Task: estimate the DFT-PBEsol result for KO6Ti2Y (Amm2, No. 38).
Answer: ΔEf -3.12 eV/atom

Q: What does DFT-PBEsol give for Ge2HfTi (Pmma, No. 51) (uniaxial ε_[001] = -3.6%, ε⊥ = 0)?
A: The average nearest-neighbour interatomic distance is 2.675 Å, the shortest Ti–neighbor distance in the first coordination shell is 2.675 Å and the longest Ti bond length in the first coordination shell is 2.990 Å.

Q: What does DFT-PBE give for corundum-type O3V2 (uniaxial ε_[1-100] = +2%, ε⊥ = 0)?
A: The magnetic moment per atom is 0.00 Bohr magnetons per atom.

Task: estimate the DFT-PBEsol result for GeSi9 (I-4) (-0.8% biaxial strain in the (001) plane).
Answer: a-axis length 8.553 Å, unit-cell parameter c 5.487 Å, theoretical density 2.692 g/cm³, average nearest-neighbour interatomic distance 2.348 Å, shortest Si–neighbor distance in the first coordination shell 2.343 Å and longest Si bond length in the first coordination shell 2.388 Å